Calculated properties

* B1 InN: revPBE+D3(BJ) (remark: doubtful: it includes the strain energy of another functional's geometry) formation energy 0.17 eV per atom [experimental value: InN (P63mc): formation enthalpy -4.8 kcal/mol, or -0.104 eV/atom (298 K)]
* GeSn2SiO8 [P3, No. 143]: DFT (PBE) formation energy -1.73 eV per atom
* Ba2Sr2MoRuO8 [Amm2]: DFT (PBE) formation energy -2.32 eV per atom
* TiZrTe2Se2, two-dimensional structure: SevenNet-0 (machine-learned potential) formation energy -1.02 eV per atom
* Sn2S3Te [Imm2, No. 44]: PET-MAD-S 1.6 (machine-learned potential) formation energy -0.39 eV per atom
* tetragonal ZnP2: PW91 (remark: doubtful: it includes the strain energy of another functional's geometry) formation energy -0.28 eV per atom [experimental value: formation enthalpy -101.7 kJ/mol, or -0.3513 eV/atom (tetragonal, 298 K)]
* rock-salt BiSc [Fm-3m, No. 225]: BLYP formation energy -0.69 eV per atom
* Zr2InTlO6 [Amm2, No. 38]: DFT (PBEsol) formation energy -2.32 eV per atom